RPBE run on RbC8 in Fddd finished: formation energy = 0.0 eV per atom [measured: formation enthalpy -11.6 kcal/mol (298 K)]
DFT (r2SCAN) run on o-Ni4B3 finished: formation energy = -0.3 eV per atom [measured: formation enthalpy -179.1 kJ/mol (orthorhombic, 298 K)]
r²SCAN+D4 run on Pd3Si in Pnma finished: formation energy = -0.6 eV per atom [measured: formation enthalpy -253 kJ/mol (298 K)]
vdW-DF-cx run on BaSn2S5 in Pccn finished: formation energy = -0.9 eV per atom
DFT-PBEsol run on Ta4AlC3 in P63/mmc finished: formation energy = -0.7 eV per atom
DFT (r2SCAN) run on stibnite antimony trisulfide finished: formation energy = -0.3 eV per atom [measured: formation enthalpy -36 kcal/mol (298 K)]
RPBE run on cesium antimony iodide (Cs3Sb2I9) in P-3m1, No. 164 finished: formation energy = -0.9 eV per atom
vdW-DF2 run on Li2In2GeSe6 in Cc finished: formation energy = -0.7 eV per atom
HSEsol run on NbSe3 in P21/m finished: formation energy = -0.8 eV per atom
BLYP run on CdNa2Ge2Se6 in Cc, No. 9 (remark: it relaxed far from the starting structure) finished: formation energy = -0.6 eV per atom
r²SCAN+rVV10 run on L12 trinickel silicide finished: formation energy = -0.5 eV per atom [measured: formation enthalpy -149.1 kJ/mol (298 K)]
PBE+U run on K2Mn(SO4)2·2H2O in P-1, No. 2 finished: formation energy = -1.8 eV per atom [measured: K2Mn(SO4)2(H2O)2 (phase not stated): formation enthalpy -743.7 kcal/mol (298 K)]